DFT results

compound	symmetry	case	functional	remark	E_f [eV]
Hf3S5Te	P31m	neutral Te-on-S antisite (site 1 of 2), 27-atom cell, from the pure elements	optB88-vdW	doubtful: it includes the strain energy of another functional's geometry	1.70
PdPtSi	#129	neutral palladium vacancy defect, 24-atom cell, from the pure elements	optB88-vdW	doubtful: it includes the strain energy of another functional's geometry	1.23
Ba₃NbO₉Sc₂	#164	neutral barium vacancy defect (site 2 of 2), 30-atom cell, from the pure elements	r²SCAN	-	10.19
F₆NaSrV	#149	neutral strontium self-interstitial, 27-atom cell, from the pure elements	r2SCAN+D3(BJ)-ATM	-	-2.20
BaMgO₆SrTa	#216	neutral oxygen vacancy defect, 40-atom cell, from the pure elements	HSE	doubtful: it includes the strain energy of another functional's geometry	-1.82
Sb₈Se₃	#12	neutral antimony vacancy defect (site 3 of 4), 44-atom cell, Se-rich	r2SCAN+D3(BJ)	-	0.14
BiMg₂O₆Rh	#146	neutral bismuth self-interstitial, 40-atom cell, from the pure elements	mBEEF	doubtful: it includes the strain energy of another functional's geometry	2.55
F₆SrZn₂	#12	neutral zinc vacancy defect, 36-atom cell, from the pure elements	BEEF-vdW	doubtful: it includes the strain energy of another functional's geometry	7.46
Cs₂Pb₂Se₄Sr	#12	neutral selenium vacancy defect (7-fold site), 27-atom cell, from the pure elements	r2SCAN+SOC	doubtful: it includes the strain energy of another functional's geometry	2.66
HfLuO₅Sc	#36	neutral oxygen vacancy defect (site 1 of 5), 32-atom cell, from the pure elements	GGA-PBEsol	-	6.60
CN₄NbZr₄	#166	neutral zirconium vacancy defect (next to 6 N), 30-atom cell, from the pure elements	SevenNet-l3i5 (machine-learned potential)	-	2.88
MgSnTi₂	#123	neutral magnesium vacancy defect, 32-atom cell, from the pure elements	r²SCAN	-	1.46
HfPt₄S₂Se₈	#164	neutral sulfur vacancy defect, 45-atom cell, from the pure elements	rVV10	-	1.85
HfInIr	#189	neutral hafnium vacancy defect, 27-atom cell, from the pure elements	r2SCAN+SOC	doubtful: it includes the strain energy of another functional's geometry	3.34
Si₉Sn	#82	neutral tin vacancy defect, 40-atom cell, Sn-rich	r2SCAN+rVV10	doubtful: it includes the strain energy of another functional's geometry	3.97
LuO₆Ra₂Sb	#225	neutral lutetium self-interstitial, 30-atom cell, from the pure elements	HSE	doubtful: it includes the strain energy of another functional's geometry	9.31
Al₆CuNiPt₂	#156	neutral platinum self-interstitial, 30-atom cell, from the pure elements	r2SCAN+SOC	-	-1.65
IORb₃	#194	neutral iodine vacancy defect, 30-atom cell, from the pure elements	r²SCAN	-	4.03
Si₄Sn₃	#12	neutral tin vacancy defect (site 3 of 3), 42-atom cell, Sn-rich	MS-PBEl	doubtful: it includes the strain energy of another functional's geometry	3.59
K₂Se₃Sn	#2	neutral selenium on the tin site, 36-atom cell, from the pure elements	PET-OMat-S (machine-learned potential)	-	1.91
Ba2TiNbO6	Fm-3m	neutral Ti interstitial, 40-atom cell, from the pure elements	r²SCAN	-	5.43
InSnZr	#63	neutral indium vacancy defect, 36-atom cell, from the pure elements	HSE	doubtful: it includes the strain energy of another functional's geometry	1.26
Cd₃Te₇Zn₄	#1	neutral cadmium vacancy defect (site 3 of 3), 42-atom cell, from the pure elements	rev-vdW-DF2	doubtful: it includes the strain energy of another functional's geometry	2.16
C₄Ge₃Si	#187	neutral germanium vacancy defect (site 1 of 2), 32-atom cell, from the pure elements	MACE-MPA-0+D3(BJ) (machine-learned potential)	-	4.39